Calculated properties

compound  system  functional  remark  adsorption Gibbs free energy ΔG_ads(T, p) at T = 200 °C and p = 10 Pa, harmonic approximation [eV]  adsorption Gibbs free energy ΔG_ads(T, p) at T = 300 °C and p = 10 Pa, harmonic approximation [eV]  adsorption Gibbs free energy ΔG_ads(T, p) at T = 400 °C and p = 10 Pa, harmonic approximation [eV]
CH2NH adsorbed on Ru/Si-terminated CsCl-type RuSi(110)  -  rev-vdW-DF2  this method missed its lab check on binding energies  0.12  0.39  0.67
MoOBr/Mo(111)  -  rev-vdW-DF2  this method missed its lab check on binding energies  -5.53  -5.23  -4.94
C6H6 adsorbed on Si-terminated C54-TiSi2(111)  -  optB88-vdW//rev-vdW-DF2  the same calculation in rev-vdW-DF2 missed its lab check on binding energies  0.53  0.75  0.96
CH2CHCCH on the Al/Rh-terminated (110) surface of RhAl  -  RPBE//rev-vdW-DF2  the same calculation in rev-vdW-DF2 missed its lab check on binding energies  0.25  0.55  0.85
Rh(hfac)(CO)2 adsorbed on Rh(211)  hfac: hexafluoroacetylacetonate  optB88-vdW//rev-vdW-DF2  the same calculation in rev-vdW-DF2 missed its lab check on binding energies  -2.59  -2.30  -2.02
Cl adatom on Al/Ni-terminated NiAl(110)  -  optB88-vdW//rev-vdW-DF2  the same calculation in rev-vdW-DF2 missed its lab check on binding energies  -2.31  -2.11  -1.91
SiH3Cl adsorbed on Ni-terminated δ-Ni2Si(100) (axes b < a < c)  -  RPBE//rev-vdW-DF2  the same calculation in rev-vdW-DF2 missed its lab check on binding energies  0.17  0.42  0.68
WO2Cl adsorbate on the silicon-terminated (112) face of tetragonal-phase WSi2  -  optB88-vdW//rev-vdW-DF2  the same calculation in rev-vdW-DF2 missed its lab check on binding energies  -3.21  -2.91  -2.61
HF adsorbed on Co/Si-terminated CoSi(100)  -  rev-vdW-DF2  this method missed its lab check on binding energies  0.69  0.88  1.07
SiCl3I on the Ni/Si-terminated (111) surface of NiSi  -  rev-vdW-DF2  this method missed its lab check on binding energies  0.71  0.96  1.21
SiHBr3/W(110)  -  optB88-vdW//rev-vdW-DF2  the same calculation in rev-vdW-DF2 missed its lab check on binding energies; some starts fell apart, so it may be short-lived  0.34  0.59  0.84
SiCl3N(CH3)2 on Si-terminated Mo3Si(110)  -  optB88-vdW//rev-vdW-DF2  the same calculation in rev-vdW-DF2 missed its lab check on binding energies; an adsorbed state has a lower form, perhaps behind a barrier  0.46  0.73  1.00
Ru(dmbd)(CO)3 adsorbed on Al-terminated RuAl(100)  dmbd: 2,3-dimethylbutadiene  optB88-vdW//rev-vdW-DF2  the same calculation in rev-vdW-DF2 missed its lab check on binding energies  0.09  0.41  0.73
SiBrI3 adsorbed on the Si-terminated (10-11) surface of hexagonal MoSi2  -  r2SCAN+rVV10//rev-vdW-DF2  the same calculation in rev-vdW-DF2 missed its lab check on binding energies  0.65  0.92  1.19
SiCl3OH adsorbed on Si-terminated Mo5Si3(110)  -  optB88-vdW//rev-vdW-DF2  the same calculation in rev-vdW-DF2 missed its lab check on binding energies  0.68  0.93  1.18
AlH2(dmap) adsorbed on Al-terminated θ-CuAl2(001)  dmap: 1-dimethylamino-2-propoxide  rev-vdW-DF2  this method missed its lab check on binding energies  -0.77  -0.47  -0.17
atomic Cl adsorbed on Sc/Si-terminated ScSi(010) (axes c < a < b)  -  optB88-vdW//rev-vdW-DF2  the same calculation in rev-vdW-DF2 missed its lab check on binding energies; the program warned about an electronic state  -3.89  -3.69  -3.49
cyclo[CH2CH2CH2CH2CH2CH2CHCH] adsorbed on Al/Ir-terminated IrAl(110)  -  r2SCAN+rVV10//rev-vdW-DF2  the same calculation in rev-vdW-DF2 missed its lab check on binding energies  -0.45  -0.17  0.11
SiHCl3 adsorbed on Si-terminated IrSi(011) (axes b < a < c)  -  rev-vdW-DF2  this method missed its lab check on binding energies  0.70  0.94  1.17
C2H2 on MnP-type RhSi(011), Si-terminated, in the b < a < c axis setting  -  r2SCAN+rVV10//rev-vdW-DF2  the same calculation in rev-vdW-DF2 missed its lab check on binding energies  -1.10  -0.84  -0.58
atomically adsorbed iodine on the silicon-terminated (210) face of TiSi (indexed with b < c < a)  -  optB88-vdW//rev-vdW-DF2  the same calculation in rev-vdW-DF2 missed its lab check on binding energies  -1.72  -1.52  -1.32
AlI3 on the Al/Co-terminated (110) surface of CoAl  -  optB88-vdW//rev-vdW-DF2  the same calculation in rev-vdW-DF2 missed its lab check on binding energies; an adsorbate has partly split  -1.97  -1.70  -1.43
CH3Cl adsorbed on Si-terminated ZrSi2(021) (axes c < a < b)  -  r2SCAN+rVV10//rev-vdW-DF2  the same calculation in rev-vdW-DF2 missed its lab check on binding energies  0.64  0.85  1.07
Al(N(CH3)2)2Br adsorbed on Al-terminated Al3Ta(110)  -  optB88-vdW//rev-vdW-DF2  the same calculation in rev-vdW-DF2 missed its lab check on binding energies  -1.57  -1.25  -0.93
CH3/Ru(10-15)  -  RPBE//rev-vdW-DF2  the same calculation in rev-vdW-DF2 missed its lab check on binding energies  -0.92  -0.68  -0.45
surface-bound Si(CH3)3(N(C(CH3)(NCH3))(CH3)) on a (111)-oriented iridium substrate  -  r2SCAN+rVV10//rev-vdW-DF2  the same calculation in rev-vdW-DF2 missed its lab check on binding energies  -0.68  -0.31  0.06
CO2 on Al-terminated Al3Ti(110)  -  optB88-vdW//rev-vdW-DF2  the same calculation in rev-vdW-DF2 missed its lab check on binding energies  0.27  0.51  0.76
adsorbed AlCl2I on the Al-terminated γ-TiAl(110) surface  -  r2SCAN+rVV10//rev-vdW-DF2  the same calculation in rev-vdW-DF2 missed its lab check on binding energies; some starts fell apart, so it may be short-lived; the slab's lower magnetic state isn't used  -0.89  -0.62  -0.35
TiBr3 on the N/Ti-terminated (100) surface of TiN  -  optB88-vdW//rev-vdW-DF2  the same calculation in rev-vdW-DF2 missed its lab check on binding energies  -2.03  -1.75  -1.47
atomic I adsorbed on Mo/N-terminated β-Mo2N(001)  -  rev-vdW-DF2  this method missed its lab check on binding energies  -2.84  -2.64  -2.43
SiH4 adsorbed on Ni(111)  -  RPBE//rev-vdW-DF2  the same calculation in rev-vdW-DF2 missed its lab check on binding energies; some starts fell apart, so it may be short-lived  -0.04  0.17  0.38
Al(N(CH3)2)(CH3)2 adsorbed on Al/Sc-terminated Al3Sc(111)  -  rev-vdW-DF2  this method missed its lab check on binding energies  -0.13  0.17  0.48